Calculated properties

* amorphous mixed oxide of indium, gallium and zinc in the atomic proportions 1:2:1, O atom (neighbours Ga at 1.84 Å (which has 4 O), Zn at 1.88 Å (4 O), Zn at 1.94 Å (3 O); 2.67 Å from the defect) at an O vacancy holding one H (charge -1; as H on metal; the missing O was bonded to 2 In and 1 Ga; nearest metals Zn at 1.6 Å, Ga at 1.7 Å, In at 2.3 Å, In at 2.5 Å and In at 3.7 Å): r2SCAN (remark: such values missed their lab check; a learned potential made the glass; metals trap two of the electrons, and in HSE06 such forms are almost never as stable as charge +1) ¹⁷O quadrupole coupling C_Q (eQV_zz/h) -4.99 MHz, η (EFG) 0.86
* amorphous InGaZnO4 of low density (4.75 g/cm³), O atom (bonded to 1 In and 2 Zn; 2.84 Å from the defect) at interstitial H (charge +1; as a hydroxyl; nearest metals Ga at 2.4 Å, Zn at 2.6 Å, In at 2.7 Å, Ga at 3.2 Å and Zn at 3.3 Å): r2SCAN (remark: such values missed their lab check; a learned potential made the glass; includes a lasting rearrangement of the glass) ¹⁷O quadrupole coupling C_Q (eQV_zz/h) 4.13 MHz, η (EFG) 0.69